1. pristine Ru(0001), reaction HfCp(NMe2)3 → C11H22HfN3* + H* (by C-H scission; HfCp(NMe2)3 = (cyclopentadienyl)tris(dimethylamido)hafnium) at a full inhibitor layer of (dimethylamino)trimethylsilane (bound by SiMe3(NMe2) → SiC5H14N* + ½ H2; 1.9 per nm²), less one molecule per cell,, A = 1.57 nm², P = 10 Pa: transition-state theory on rev-vdW-DF2//r²SCAN+rVV10 (remark: not checked against measurements; with estimated vibrations) Arrhenius activation energy of the reaction from the adsorbed state at 250 °C 0.41 eV, log10 of the rate constant from the adsorbed state in s⁻¹ at 250 °C 9.2, log kb (base 10, backward reaction, s⁻¹) at 250 °C 4.8, log10 of the reactive sticking probability at 250 °C 0.0
2. amorphous Al2O3 surface with an OH density of 7.2 nm⁻², reaction [C4H10O3P]* + Mo(cht)(CO)3 → [C4H10O3P]Mo(cht)(CO)2* + CO (Mo(cht)(CO)3 = tricarbonyl(cycloheptatriene)molybdenum) at a full inhibitor layer of butylphosphonic acid (bound by BuPO3H2 + OH* → PC4H10O3* + H2O; 5.4 per nm²), A = 1.11 nm², P = 10 Pa: transition-state theory on optB88-vdW//r²SCAN+rVV10 (remark: not checked against measurements; a higher saddle may lie on the way; from a constrained structure, not a true saddle; one patch of a glass that a learned potential made; the reference layer relaxed to a lower form; the slab has a lower form; with estimated vibrations) Arrhenius activation energy of the reaction from the adsorbed state at 250 °C 2.79 eV, log10 of the rate constant from the adsorbed state in s⁻¹ at 250 °C -15.0, log kb (base 10, backward reaction, s⁻¹) at 250 °C 9.9, log10 of the reactive sticking probability at 250 °C -24.9